DFT results

Within PET-MAD-S 1.6 (machine-learned potential), WPd2 [I4/mmm] is found to have a formation energy from the elements of 0.02 eV/atom.
Within PBEsol+D3, a Vac_Si (q = 0) center in Li4Sr3Si2N6 [C2/m] (periodic cell with 45 atoms) (remark: doubtful: the moment doesn't fit the electron count, so bands are partly filled on this k-mesh) is found to have a total spin magnetic moment of the cell of 3.541 μ_B and a maximum spin magnetic moment on a single atom of 0.784 μ_B.
Within DFT (r2SCAN), a C_N center (site 5 of 8) in WMo2CrN4 [P3m1] (4.17% C-doped) (remark: doubtful: the average over energy may be far from the value at the Fermi level itself, and can even change the other way) is found to have a near-Fermi-level density of states (DOS, window half-width ≈ 0.4 eV) of 0.443 states/eV per atom.
Within r²SCAN+SOC, a (0 0 1) slab of WRh2 [I41/amd] (d_slab = 5.7 Å) is found to have a work function Φ of 4.90 eV.
A (0 1 0) slab of BaTeI [Immm] (d_slab = 16.2 Å) was studied in HSE12, where its electron affinity χ equals 3.21 eV.
Within optB88-vdW, an Al_V (q = 0) center (site 1 of 2) in MgV4AlC2 [P-6m2] (periodic cell with 32 atoms) is found to have a near-Fermi-level density of states (DOS, window half-width ≈ 0.4 eV) of 0.638 states/eV per atom.
Within hybrid DFT (HSE06), a Vac_Cu (q = 0) center in TaPt9Cu2 [P4/mmm] (relative to the pure elements, supercell of 24 atoms) (remark: doubtful: it includes the strain energy of another functional's geometry) is found to have a formation enthalpy of 1.28 eV.
Within hybrid DFT (HSE06), a Ga_As (q = 0) center (site 3 of 4) in Ga6AlAs4Sb3 [P1] (relative to the pure elements, supercell of 28 atoms) (remark: doubtful: it includes the strain energy of another functional's geometry) is found to have a formation enthalpy of 2.34 eV.
Within DFT (PBEsol), a (1 1 0) slab of HfZr4Ag [P4/mmm] (d_slab = 8.8 Å) is found to have a specific surface energy of 1.70 J/m^2.
A two-dimensional crystal of InSbO3 [R-3] (1-layer-thick film) was studied in HSE06+D3(BJ), where its ionisation energy equals 6.24 eV.
MnFe7 [I4/mmm] was studied in MACE-MPA-0 (machine-learned potential), where its Hill shear modulus equals 85.87 GPa, its Hill Young's modulus E_H equals 217.2 GPa, its C11 equals 292.7 GPa, its C12 equals 49.51 GPa, its C13 equals 120.8 GPa and its C33 equals 216.8 GPa.
Within HLE16, the (010) surface of Zn5S3Se2 [Imm2] (9.7 Å film) is found to have an electron affinity χ of 4.12 eV.